Computed values

formula	symmetry	case	theory	net magnetic moment [μB per atom]
MnFe2	Cmmm	(001)-plane biaxial strain: +0.5%	DFT-PBE	1.76
Sr2ZrRuO6	P4/mmm	-	DFT-r2SCAN	0.20
B2 NiMn	-	ε_biax = +2% in the (001) plane, all other strains zero	DFT-PBE	2.24
Co3Au5	P4mm	-	DFT-PBE	0.66
PtNi2	I4/mmm	-	DFT (LDA)	0.46
Na2CaCoF7	Ima2	-	PBE+U	0.36
MnFeNi6	P4/mmm	(001)-plane biaxial strain: -1.6%	DFT (LDA)	1.07
Fe2CoPt	Pmm2	+1.6% biaxial strain in the (001) plane	PBE+rVV10L	1.96